- Mg₄O₅Zn(110) surface [I4/m], 14.2 Å thin film: DFT-PBE (remark: doubtful: it includes the strain energy of another functional's geometry) specific surface energy 1.6 J/m^2